compound, symmetry, system, functional, result
ordered In0.5Ga0.5Sb, P3m1, -1% uniaxial strain along [11-20], PET-OMAD-S (machine-learned potential), min. optical phonon freq. at Γ (imag. as negative) 32.74 1/cm
CuPt-ordered InGaP2, R3m, -2% biaxial strain in the (0001) plane, LDA, min. optical phonon freq. at Γ (imag. as negative) 60.99 1/cm
Y3AlN4, R-3m, on the lattice of Y3ScN4, MACE-MPA-0 (machine-learned potential), min. optical phonon freq. at Γ (imag. as negative) -133.2 1/cm
Li2TaPO6, R-3, -, PBE, min. optical phonon freq. at Γ (imag. as negative) 112.5 1/cm; ε∞ (isotropic average) 4.659; long-wavelength index of refraction (isotropic average) 2.159; birefringence (ne − no) 0.090
Cd2HgS3, I-4m2, -2% biaxial strain in the (001) plane, r2SCAN, min. optical phonon freq. at Γ (imag. as negative) 26.06 1/cm
WCu, P4/mmm, -1% biaxial strain in the (001) plane, PBEsol, min. optical phonon freq. at Γ (imag. as negative) 153.4 1/cm
ordered Nb0.5Ta0.5Al3, C2/m, -, PET-OMAD-S (machine-learned potential), min. optical phonon freq. at Γ (imag. as negative) 124.5 1/cm
SiGe, P3m1, -, PBEsol, min. optical phonon freq. at Γ (imag. as negative) 62.15 1/cm
Ga4TeSeS2, P3m1, -0.8% biaxial strain in the (0001) plane, PBE+D3(BJ), min. optical phonon freq. at Γ (imag. as negative) 21.02 1/cm
zinc-blende GaAs, F-43m, -1% uniaxial strain along [111], PBE, min. optical phonon freq. at Γ (imag. as negative) 258.0 1/cm
Mg2HfSnO6, P4/mmm, -, MACE-MPA-0 (machine-learned potential), min. optical phonon freq. at Γ (imag. as negative) -215.2 1/cm
ordered In0.5Ga0.5Te, R3m, -, PBE+D4, min. optical phonon freq. at Γ (imag. as negative) 36.22 1/cm
BiCuSeO, P4/nmm, -, vdW-DF, min. optical phonon freq. at Γ (imag. as negative) 47.12 1/cm
TlGaSb2, P-4m2, -, vdW-DF-cx, min. optical phonon freq. at Γ (imag. as negative) 21.80 1/cm
ZrCoBi, F-43m, -, LDA, min. optical phonon freq. at Γ (imag. as negative) 184.0 1/cm
indium monotelluride (InTe), P63/mmc, -, PBE+D3(BJ), min. optical phonon freq. at Γ (imag. as negative) 17.19 1/cm